1. an O vacancy near the interface of amorphous Al2O3 on amorphous SiO2, 5.4 Å into the amorphous Al2O3 from interface 2, at a site bonded to 2 Al: HSE06 hybrid DFT (remark: one site in one model; a metastable level; the glass itself may hold the carrier; a nearby site is lower; a lower state of another sort isn't counted; includes a wider rearrangement of the stack; not converged with the cell's size; a lower structure may be missing; this method missed its lab check; includes rebonding) Franck–Condon (vertical) transition level from charge +1 to +2, above E<sub>v</sub> of a-Al<sub>2</sub>O<sub>3</sub> 1.66 eV, Franck-Condon relaxation energy in charge state +2 after the vertical transition from +1 3.34 eV, mass-weighted distortion ΔQ (+2/+1) 29.1 amu^½ Å
2. OH-terminated amorphous SiO<sub>2</sub> (4.1 OH/nm²), reaction O-SiHMe(OEt)* + H2O → O-SiHMe(OH)* + EtOH (co-reactant's ligand exchange; following O-H* + SiHMe(OEt)2 → O-SiHMe(OEt)* + EtOH; the grafted Si is bonded to one O of the surface), surface supercell of 1.45 nm²: transition-state theory on rev-vdW-DF2//r2SCAN+rVV10 (remark: r2SCAN+rVV10 missed its lab check on barriers; one patch of a glass that a learned potential made) log10[k(300 °C)/s⁻¹], starting from the adsorbed state 3.5, log10[k(400 °C)/s⁻¹], starting from the adsorbed state 4.6
3. the reaction Ir(acac)2* → Ir(acac)* + acac* on Ir(111), acac: acetylacetonate: r2SCAN+rVV10//rev-vdW-DF2 (remark: the same calculation in rev-vdW-DF2 missed its lab check; the barrier may be too low, as DFT didn't follow the whole path; DFT didn't follow the whole path; the saddle is mainly another motion than the bond's breaking) forward barrier E<sub>a</sub>,fwd, referenced to the adsorbed reactant 1.04 eV
4. gas-phase reaction Ru(C2H5)Cp(CO)2 + cyclo[CH2SiH2CH2SiH2] → Ru(CH2SiH2CH2SiH2CH2CH3)Cp(CO)2, second reactant: a molecular model of a carbosilane ring of two Si; surface modeled: a low-k organosilicate: ωB97M-V//ωB97X-D3(BJ) Eckart tunnelling factor κ at 100 °C for the highest TS 1, Eckart tunnelling factor κ at 200 °C for the highest TS 1, Eckart tunnelling factor κ at 300 °C for the highest TS 1, Eckart tunnelling factor κ at 400 °C for the highest TS 1
5. shorted metal-ferroelectric-metal structure of Pca2_1 Hf<sub>0.5</sub>Zr<sub>0.5</sub>O<sub>2</sub>(001) with Mo(110) as top and bottom electrodes, 8 cation planes thick, ordered alloy, bcc Mo strained to fit the film, abrupt single-domain model, polarization counted from cubic fluorite, with Ti in place of all the outermost cations at its top interface, polarized toward the top interface: r2SCAN+rVV10 (remark: not checked against measurements) internal electric field along the film normal (positive along the polarization) 1.3 MV/cm
6. In1 La1 Pd2 (P6<sub>3</sub>/mmc, no. 194), r2SCAN-relaxed structure: LAK ρ₀λ product along a (constant mean free path approximation) 11.5 ×10⁻¹⁶ Ω m², c-axis ρ₀λ figure of merit in the constant-mean-free-path approximation 23.1 ×10⁻¹⁶ Ω m², resistivity times electron mean free path (same λ for all states, from the directional mean of the conductivity) 13.8 ×10⁻¹⁶ Ω m²
7. IGZO (P2/m, no. 10), lithium incorporated on the zinc sublattice paired with fluorine in an interstitial position, cation-ordered supercell, global-minimum configuration found per charge state: DD-r2SCAN (remark: the pair may not be bound; not checked against measurements) lowest principal value of the force dipole tensor at defect charge q = -2, Fermi level at the top of the valence band (positive when it dilates the crystal) -1.4 eV, second-largest principal value of the elastic dipole tensor P<sub>ij</sub> at q = -2 with the Fermi level at the valence band edge (positive sign for expansion) 10.2 eV, highest elastic dipole principal value for the defect with charge -2, Fermi level at the top of the valence band (expansion positive) 15.0 eV
8. [Ni(C<sub>7</sub>H<sub>5</sub>N<sub>2</sub>)(H<sub>2</sub>O)<sub>5</sub>]+ in water, octahedral, triplet, ligand bound by 1 ring N; ligand, in any protonation state: benzimidazole: B3LYP-D4/C-PCM with no outer waters bond distance between the nickel centre and the N donor in the ligand ring 2.010 Å, shortest Ni–O(aqua) bond length 2.117 Å, longest Ni–water bond distance 2.124 Å
9. unsupported (-111) nanosheet comprising 5 cationic layers of m-ZrO<sub>2</sub> (P21/c), O → NH substitution, 2 per 44 Å² on each side: one-shot HSE06 on r2SCAN+rVV10 orbitals and geometries (remark: this method missed its lab check; sensitive to the arrangement of H; the k-mesh can miss a band edge) ionisation energy I from bulk E<sub>v</sub> (mean of top and bottom faces) 6.79 eV
10. amorphous gallium zinc oxide (Ga:Zn = 1:2 in atomic ratio) with interstitial hydrogen: r2SCAN meta-GGA (remark: a learned potential made the glass; not checked against measurements; leaves out levels buried in the valence band; some of its traps are shallow in r2SCAN, and may ionise in a larger cell) standard deviation over sites of the filled Kohn-Sham defect level (charge -1, as a hydroxyl beside two trapped electrons) 0.34 eV
11. the reaction CHC* → C2* + H* on Si-terminated TiSi(210) (axes b < c < a): rev-vdW-DF2 (remark: not checked against measurements) Δ<sub>r</sub>E for separately adsorbed species 0.46 eV
12. extra Mg atom in OSG (SiCOH) in which one quarter of the bridges are CH<sub>2</sub>, charge 0 e, most stable site in each amorphous cell, cell-averaged: r2SCAN meta-GGA (remark: the glass is a bond-switching model) net atomic charge of Mg from Bader analysis 1.67 e, total spin moment M<sub>tot</sub> 0 Bohr magnetons